DFT results

RuTa5(100) surface (No. 12) (4.8 Å thick film) was studied in MACE-MPA-0 (machine-learned potential), where its E_surf equals 2.90 J m⁻². Within SOGGA, the (10-10) surface of ScHf2N3 (P-3m1) (8.2 Å film) (remark: doubtful: it includes the strain energy of another functional's geometry) is found to have an E_surf of 3.45 J m⁻². Sn2AuCu2Ag(010) surface (No. 63) (12.6 Å thick film) was studied in PET-OMat-S (machine-learned potential), where its E_surf equals 0.54 J m⁻². The (100) surface plane of magnesium sesquicarbide (Mg2C3) (No. 12) (14.0 Å thick film) was studied in PET-MAD-S 1.6 (machine-learned potential), where its E_surf equals 1.72 J m⁻². RhRu4Sc5(110) surface (No. 123) (9.0 Å thick film) was studied in optB88-vdW (remark: doubtful: it includes the strain energy of another functional's geometry), where its E_surf equals 2.06 J m⁻². Within r2SCAN, HgNa2Se2(110) surface (No. 139) (9.0 Å thick film) is found to have an E_surf of 0.17 J m⁻². Within r2SCAN+rVV10, YCaSeS(11-20) surface (No. 160) (4.0 Å thick film) is found to have an E_surf of 1.09 J m⁻². ZnSrAsF(100) surface (No. 129) (8.1 Å thick film) was studied in SevenNet-l3i5 (machine-learned potential), where its E_surf equals 0.56 J m⁻². Within PET-OMAD-S (machine-learned potential), the (001) surface of Ta3WRu2 (Imma) (20.1 Å film) is found to have an E_surf of 2.97 J m⁻². Within MACE-MPA-0 (machine-learned potential), the (010) surface of Sr2ZnGa2 (C2/m) (7.1 Å film) is found to have an E_surf of 0.66 J m⁻². Within r2SCAN+rVV10, the (001) surface plane of cobalt monogermanide (CoGe) (No. 62) (9.1 Å thick film) is found to have an E_surf of 2.30 J m⁻². The (11-20) surface of MnSb2O6 (P-31m) (7.8 Å film) was studied in r2SCAN+rVV10 (remark: doubtful: it includes the strain energy of another functional's geometry), where its E_surf equals 1.68 J m⁻². The (100) surface of NbW4 (C2/m) (19.4 Å film) was studied in HSE06 (remark: doubtful: it includes the strain energy of another functional's geometry), where its E_surf equals 3.85 J m⁻². Within SOGGA, the (110) surface of Sc2AgGa (P4/mmm) (4.7 Å film) (remark: doubtful: it includes the strain energy of another functional's geometry) is found to have an E_surf of 1.41 J m⁻². The (001) surface of MoCo8 (I4/mmm) (5.2 Å film) was studied in PBEsol, where its E_surf equals 3.14 J m⁻². Within PET-OMat-S (machine-learned potential), the (100) surface of Nb3MoCN2 (Immm) (10.9 Å film) is found to have an E_surf of 1.24 J m⁻². Within PET-OMat-S (machine-learned potential), Sc3GeTe2(010) surface (No. 15) (6.0 Å thick film) is found to have an E_surf of 1.23 J m⁻². PdCo4Hf5(110) surface (No. 123) (8.8 Å thick film) was studied in HSE06 (remark: doubtful: it includes the strain energy of another functional's geometry), where its E_surf equals 2.11 J m⁻². AlCuIrHf(110) surface (No. 216) (4.4 Å thick film) was studied in vdW-DF-cx (remark: doubtful: it includes the strain energy of another functional's geometry), where its E_surf equals 2.17 J m⁻². Cu6Au5Pt(001) surface (No. 71) (11.8 Å thick film) was studied in PBEsol, where its E_surf equals 1.49 J m⁻². Within mBEEF, In3B2PAs4(100) surface (No. 44) (5.7 Å thick film) (remark: doubtful: it includes the strain energy of another functional's geometry) is found to have an E_surf of 0.49 J m⁻². ordered MoP1.5As0.5(010) surface (No. 8) (6.3 Å thick film) was studied in BEEF-vdW (remark: doubtful: it includes the strain energy of another functional's geometry), where its E_surf equals 2.17 J m⁻². Within PBEsol, the (010) surface of Ga2AlB2As5 (Cm) (3.7 Å film) is found to have an E_surf of 0.63 J m⁻². GaInAsSb(110) surface (No. 17) (13.0 Å thick film) was studied in r2SCAN, where its E_surf equals 0.48 J m⁻². The (001) surface of Al5S8 (F-43m) (14.7 Å film) was studied in r2SCAN+D3(BJ)-ATM, where its E_surf equals 0.30 J m⁻². Within SevenNet-l3i5 (machine-learned potential), arsenopyrite-type FeAsTe(010) surface (9.1 Å thick film) is found to have an E_surf of 0.78 J m⁻². Within r2SCAN, IrTaO4(100) surface (No. 12) (11.9 Å thick film) is found to have an E_surf of 1.61 J m⁻². ordered Ta0.5Nb0.5N(11-20) surface (No. 187) (5.9 Å thick film) was studied in r2SCAN, where its E_surf equals 3.23 J m⁻². Within HSE06, CuLa4Mg(110) surface (No. 123) (10.4 Å thick film) (remark: doubtful: it includes the strain energy of another functional's geometry) is found to have an E_surf of 0.75 J m⁻². Within r2SCAN, ordered Hf0.4Zr0.6C(100) surface (No. 12) (9.5 Å thick film) is found to have an E_surf of 3.93 J m⁻². Within HSE06, Ga4CuCo5(110) surface (No. 123) (6.0 Å thick film) (remark: doubtful: it includes the strain energy of another functional's geometry) is found to have an E_surf of 0.79 J m⁻². Within vdW-DF2, Ga4CuNi2Y(11-20) surface (No. 166) (8.1 Å thick film) (remark: doubtful: it includes the strain energy of another functional's geometry) is found to have an E_surf of 0.62 J m⁻².